Cl-modified TiN(100) (16.8 Cl nm⁻² added to the bare surface), recoil ejection of TiCl3 from the surface, kick along the outward normal to the group TiCl3 as a whole, which has 3 Ti-Cl bonds to the surface and whose Ti lies 1.69 Å below the highest atom, 0.71 nm² cell at 0 K, one trajectory after a recoil of 2.662 eV / r2SCAN molecular dynamics (remark: may be off, as the trajectory didn't conserve energy well) / pull-back force on TiCl3 at 30.45 fs 2.05 eV/Å / pull-back force on TiCl3 at 66.94 fs 1.94 eV/Å / pull-back force on TiCl3 at 131.5 fs 0.72 eV/Å / pull-back force on TiCl3 at 235.36 fs -0.09 eV/Å / pull-back force on TiCl3 at 330.79 fs 0.02 eV/Å